Simulation summary

According to r2SCAN+rVV10, wurtzite AlN doped with 16.7% Sc on the cation sites ((0001) film, +3% biaxial strain, one Al40Sc8N48 SQS) has a mean Bader charge on Al atoms of 2.49 e, a mean Bader charge on Sc atoms of 1.90 e and a mean Bader charge on N atoms of -2.40 e.
At the r2SCAN+rVV10 level, t-phase (P42/nmc) ZrO2 with Al and Ge dopants on 6.25% and 3.12% of the cation sites and compensating vacancies on 1.56% of the O sublattice (zero stress, one Zr29Al2GeO63 special quasirandom structure (SQS)) shows a mean Bader charge on Al atoms of 2.58 e, a mean Bader charge on Zr atoms of 2.69 e, a mean Bader charge on Ge atoms of 2.50 e and a mean Bader charge on O atoms of -1.36 e.
At the r2SCAN+rVV10 level, zinc blende Al0.83Sc0.17N doped with 12.5% Gd on the cation sites (zero stress, one Al34Sc8Gd6N48 special quasirandom structure (SQS)) shows a mean Bader charge on Al atoms of 2.48 e, a mean Bader charge on Sc atoms of 1.86 e, a mean Bader charge on Gd atoms of 1.83 e and a mean Bader charge on N atoms of -2.29 e.
According to r2SCAN+rVV10, monoclinic (P21/c) HfO2 with Al on 3.12% and Sc on 3.12% of cation sites and compensating vacancies on 1.56% of O sites (zero stress, one Hf30AlScO63 special quasirandom structure (SQS)) has a mean Bader charge on Al atoms of 2.59 e, a mean Bader charge on Hf atoms of 2.72 e, a mean Bader charge on Sc atoms of 2.12 e and a mean Bader charge on O atoms of -1.37 e.